{"formula": "a-GaZnO (Ga:Zn = 2:1)", "case": "O atom (bonded to 3 Ga and 1 Zn; to 2 Ga and 1 Zn without the defect; 3.02 Å from the defect) at an O vacancy with one H 2.6 Å away (charge -1; as H on metal; the missing O was bonded to 3 Ga; the metals nearest to the vacant site are Ga at 1.4 Å, Ga at 1.6 Å, Ga at 2.2 Å, Ga at 3.4 Å and Zn at 3.4 Å)", "xc": "LAK on r²SCAN geometries", "remark": "such values missed their lab check; a learned potential made the glass; metals trap two of the electrons; the sign means little, as η is near 1", "¹⁷O C_Q [MHz]": -2.97}
{"formula": "amorphous InGaZnO4 with 6.9 OH per nm²", "case": "etch step *Zn + *OH + HF(g) → *Zn-F + H2O(g) (HF turning OH into H2O, with its F going to Zn), 1.16 nm² cell", "xc": "r²SCAN+rVV10", "remark": "one patch of a glass that a learned potential made; the saddle covers only part of the step; the surface is metastable, as it has a lower form", "ZPVE correction to the activation barrier from the adsorbed state [eV]": -0.01, "zero-point correction to the apparent activation barrier, measured from the separated reactants [eV]": 0.03}
{"formula": "gas-phase dissociation HNsBu2 → CH3CH2CHNHCH(CH3)CH2CH3 + CH3", "case": "parent molecule: di-sec-butylamine", "xc": "CCSD(T)//ωB97X-D3(BJ)", "remark": "not checked against measurements", "energy required to break the bond at T = 0 K [eV]": 3.44}
{"formula": "ordered Mg₀.₅Zn₀.₅Se", "sg": "P4̄m2, tetragonal", "case": "Ar interstitial defect, an ordered alloy", "xc": "DD-RSH-CAM", "remark": "the carriers may be the host's own; a lower state may be missing; this method missed its lab check", "maximum stable charge state, q_max [e]": 2, "lowest stable charge state q [e]": 0.00}
{"formula": "isolated Al(ads) at step B (triangular microfacet) of Au(111)", "xc": "transition-state theory on r²SCAN+rVV10", "remark": "this method missed its lab check on barriers; the adatom is metastable, as it's lower once it enters or rearranges the surface; only a scale, as the barrier is under 3 kT", "on-terrace surface-diffusion hopping rate per path at 250 °C [s⁻¹]": 4e+11, "on-terrace surface-diffusion hopping rate per path at 400 °C [s⁻¹]": 6.5e+11}
{"formula": "Si-Si cleavage by HF₂⁻(aq) in silicon modeled as the SiF₃-SiF₃ cluster", "case": "3 further explicit waters, etchant at 1 mol/L, associative path", "xc": "ωB97M-V/SMD//B3LYP-D4", "remark": "this method missed its lab check", "electronic energy of the entrance-channel complex relative to the separated-reactant asymptote [kJ mol⁻¹]": -81.6, "electronic energy of adduct IM1 with respect to the separated reactants [kJ mol⁻¹]": -125.4, "electronic energy of the second transition state relative to the separated reactants (Si-F forms and 2 H transfers) [kJ/mol]": -121.4, "E_el(INT2, adduct) − E_el(separated reactants) [kJ mol⁻¹]": -159.7, "electronic energy of the third transition state relative to the separated reactants (Si-Si breaks) [kJ/mol]": -118.2, "relative electronic energy of intermediate 3 (bond cleaved, new group bound to the central atom) vs. separated reactants [kJ mol⁻¹]": -128.7}
{"formula": "O4 Si1 Zr1", "sg": "I4₁/amd, tetragonal", "case": "Ni at the Si position", "xc": "r²SCAN with HSE06 band edges", "remark": "a charge may not be stable; a lower state may be missing; the carriers may be the host's own; this method missed its lab check", "maximum stable charge state, q_max [e]": 2}
{"formula": "interstitially incorporated Pd in amorphous Ru₇₀Ta₃₀", "case": "relaxed from the largest voids, mean over sites", "xc": "RPBE on r²SCAN geometries", "remark": "the same calculation in r2SCAN missed its lab check; a learned potential made the glass; some hops end in hardly any well; single hops understate the barrier to diffusion", "lowest barrier for a single hop [eV]": 1.69}
{"formula": "β-Si₃N₄(0001) surface with 6.0 F atoms and 6.0 NH groups per nm²", "case": "etch step (*N)2SiF2 + CHF3(g) → (*N)SiF3 + *N(CHF2) (CHF3 breaking the Si-N back bond; once the site has reacted with 1 HF; the site also has a dative bond to *NH2), 1.50 nm² cell", "xc": "transition-state theory on r²SCAN+rVV10", "remark": "this method missed its lab check on barriers", "common logarithm of the rate in s⁻¹ per empty site for crossing the barrier from the gas at 1 Torr and 25 °C": -38.9, "common logarithm of the rate in s⁻¹ per empty site for crossing the barrier from the gas at 1 Torr and 250 °C": -21.8, "common logarithm of the rate in s⁻¹ per empty site for crossing the barrier from the gas at 1 Torr and 600 °C": -12.4, "common logarithm of the rate coefficient in s⁻¹ for crossing the barrier from the adsorbed state at 25 °C": -32.8, "common logarithm of the rate coefficient in s⁻¹ for crossing the barrier from the adsorbed state at 250 °C": -13.8, "common logarithm of the rate coefficient in s⁻¹ for crossing the barrier from the adsorbed state at 600 °C": -3.7}
{"formula": "CH₃OH* dissociation into CH₂OH* + H* on the Ir(111) surface at an acac coverage of 1.9 nm⁻²", "case": "1.61 nm² cell, acac: acetylacetonate", "xc": "optB88-vdW//rev-vdW-DF2", "remark": "the same calculation in rev-vdW-DF2 missed its lab check on clean surfaces' barriers; the clean surface's cell may differ in width", "change in transition-state energy from the clean surface, with both energies relative to the gas [eV]": -0.19}
{"formula": "Ru at the Σ = 9 (114)[11̄0] symmetric tilt grain boundary in fcc Cu", "case": "substituting for Cu, 3.69 solute atoms per nm²", "xc": "PBEsol + Landauer transport", "remark": "the same calculation in r2SCAN missed its lab check on pure metals' clean boundaries; a lower structure may exist; may not be converged", "change in specific resistance relative to the clean grain boundary [fΩ m²]": 0.268, "RA product [fΩ m²]": 0.385, "mean electron reflectivity [%]": 30.4, "area-normalised Landauer conductance, G/A [×10¹⁵ S/m²]": 0.7900}
{"formula": "OH-covered 4H-SiC (0001) face (one OH per topmost silicon atom)", "case": "N atom (in C6H18N3Ti; bonded to 2 C and Ti; one of 3 alike) of the adsorbed product of the step O-H* + Ti(NMe2)4 → O-Ti(NMe2)3* + HNMe2, coverage 1.02 per nm²", "xc": "HSE06 ΔSCF on r²SCAN+rVV10 geometries", "remark": "not checked against measurements; an idealized termination; the product may have lower forms", "N 1s XPS chemical shift vs. N bonded to 2 C and Ti in gas-phase Ti[N(CH3)2]4 [eV]": -0.03}